| formula | system | theory | remark | defect level above the Al0.25Ga0.75N VBM for a change of charge from -1 to 0 with atoms frozen in the initial-state geometry [eV] | reorganization energy in the final charge state, q = -1 → 0 [eV] | ΔQ between the relaxed geometries of charge states 0 and -1 [amu^½ Å] |
|---|---|---|---|---|---|---|
| N vacancy near the SiO2/Al0.25Ga0.75N interface, polar faces of Al0.25Ga0.75N | 0.7 Å into the Al0.25Ga0.75N from interface 2, the N face, (000-1), of Al0.25Ga0.75N against SiO2, at a site bonded to 1 Al + 2 Ga + 1 Si | HSE | one site in one model; one charge is only metastable; the defect moves or rebonds away from this site; this method missed its lab check; includes rebonding | 2.53 | 1.33 | 6.5 |